DFT results

Crystal, Space group, System, Theory, Remark, Result
Ba1 Mg2 P2, No. 164, hole carriers, r²SCAN + SOC, -, thermopower at 300 K for a doping level of 1e+18 cm⁻³ 563 μV/K; thermopower at 300 K for a doping level of 1e+19 cm⁻³ 367 μV/K; thermopower at 300 K for a doping level of 1e+20 cm⁻³ 191 μV/K; thermopower at 300 K for a doping level of 1e+21 cm⁻³ 66 μV/K
Fe1 O1 Se1, No. 14, -, r²SCAN+U and HSE06, -, static dielectric constant 13.9
Ca4SbAsO, I4mm, at 300 K, DFT-r2SCAN, -, phonon thermal conductivity along the a axis 3.9 W/m·K; b-axis lattice thermal conductivity 3.9 W/m·K; lattice thermal conductivity κl in the c direction 2.6 W/m·K
trigonal tellurium, No. 152, -, r²SCAN+rVV10 and r²SCAN, -, mean LO phonon frequency ωLO 13 meV
Ca1 O1 Se1 Zn1, No. 186, hole carriers, r²SCAN + SOC, -, thermopower at 900 K for a doping level of 1e+18 cm⁻³ 648 μV/K; thermopower at 900 K for a doping level of 1e+19 cm⁻³ 452 μV/K; thermopower at 900 K for a doping level of 1e+20 cm⁻³ 265 μV/K; thermopower at 900 K for a doping level of 1e+21 cm⁻³ 120 μV/K
Ca2 La1 N4 V1, No. 31, -, DFT-r2SCAN, -, frequency of the strongest IR mode 596 cm^-1; intensity of the strongest IR band 3169 km/mol; total infrared absorption intensity 10408 km/mol; highest polar LO phonon frequency 810 cm^-1
Ca2Sb, I4/mmm, holes, r²SCAN + SOC, "The undoped crystal's own electrons and holes change the coefficient by 10 μV/K or more up to 10²⁰ per cm³ at 300 K, up to 10²¹ at 600 K and up to 10²¹ at 900 K, and the second set's often at heavier doping and lower temperature too. Those values, of which some even have their sign reversed, hang on the gap, and on giving electrons and holes the same relaxation time. r2SCAN usually makes a gap too narrow. HSE06 gives these bands a gap of 0.43 eV", thermopower at 900 K for a doping level of 1e+18 cm⁻³ -84 μV/K; thermopower at 900 K for a doping level of 1e+19 cm⁻³ -82 μV/K; thermopower at 900 K for a doping level of 1e+20 cm⁻³ -61 μV/K; thermopower at 900 K for a doping level of 1e+21 cm⁻³ 85 μV/K
H4 Mg1 Sr1, No. 36, hole carriers, HSE06 + SOC, -, highest power factor normalised by the relaxation time at 300 K 8.3 ×10¹⁰ W/(m K² s); highest power factor normalised by the relaxation time at 600 K 23 ×10¹⁰ W/(m K² s); highest power factor normalised by the relaxation time at 900 K 36 ×10¹⁰ W/(m K² s)